DFT results

With DFT (r2SCAN), we obtain for Ga substituting for Al (next to 6 Al, 3 Co, 4 Ir and 1 Pt) in Ir2Co2PtAl5 in P-1 (1 in 15) a length of lattice vector a of 4.050 Å, a unit-cell parameter b of 5.146 Å, a c of 6.903 Å, a doped-site bond distance d_avg, averaged over the 14 nearest neighbours of 2.740 Å and a change in average atomic volume of 0.217 %. With hybrid DFT (HSE06), we obtain for the (11-20) surface of Ga4BAs3Sb2 in R3m (4.0 Å film) a calculated direct gap E_g,dir of 2.150 eV. Calculations on aluminum substituting for cobalt (site 3 of 4) in NiPtCo4Fe6 in P4mm (12.5% Al) with DFT (r2SCAN) yield a mean density of states in a window of roughly ±0.4 eV centred on E_F of 0.599 states/eV per atom, a spin polarization ratio near the Fermi energy of -55.61 %, a net magnetic moment of the simulation cell (spin only) of 50.9 μ_B and a largest local magnetic moment (spin contribution) of 3.263 μ_B. With hybrid DFT (HSE06), we obtain for the (100) surface plane of InPd2Gd2 in P4/mbm (3.8 Å film) a calculated electronic band gap of 0.00 eV. With DFT (r2SCAN), we obtain for the (010) surface plane of Cu3Ni2Pt in Cm (3.9 Å film) (remark: doubtful) an E_vac − E_F of 4.55 eV. Calculations on Ga4K3RbH4 in Pm with SevenNet-l3i5+D3(BJ) (machine-learned potential) yield a Voigt–Reuss–Hill shear modulus of 11.89 GPa, an isotropic Young's modulus in the Voigt–Reuss–Hill (VRH) scheme of 31.68 GPa, a maximum zone-centre vibrational frequency of the computational cell of 1503 1/cm, a mixing enthalpy with respect to R-3m KGaH and R-3m RbGaH of 1.160 meV/atom, a ν_H of 0.333 and a longitudinal sound velocity v_l (polycrystalline) of 3.914 km s⁻¹. With DFT (r2SCAN), we obtain for platinum substituting for titanium (site 3 of 4) in VTiO3 in P1 (1 in 8) (remark: not the ground state; doubtful: two programs disagree under PBEsol) a substitutional energy of 7.04 eV. With WC, we obtain for Co4IrTi in F-43m (remark: doubtful: it includes the strain energy of another functional's geometry) a ΔE_f of -0.23 eV/atom. Calculations on a neutral S-on-Sn antisite (site 1 of 2) in PbSnSSe in Cm (36-atom cell) with DFT (r2SCAN) yield a mean outward relaxation of the nearest neighbours around the defect of 0.209 Å and a largest displacement of a host atom of 0.586 Å. With PBEsol+DMFT, we obtain for osmium substituting for iron (site 2 of 4) in Fe13Ge3 in Pm-3m (1 in 26) a largest lasting magnetic moment of any d shell in the paramagnetic regime of 2.412 μ_B and an instantaneous d-shell moment (maximum over sites) of 2.644 μ_B. Calculations on the (010) surface plane of BiAgSrSe3 in P21/m (6.3 Å film) with hybrid DFT (HSE06) yield a γ_surf of 0.55 J/m2. With r2SCAN+rVV10, we obtain for GaAlNi8Zr4Sb2 in C2/m a mean density of states in a window of roughly ±0.4 eV centred on E_F of 0.501 states/eV per atom and a mixing enthalpy with respect to P-3m1 Zr2Ni4GaSb and P-3m1 Zr2Ni4AlSb of -0.237 meV/atom.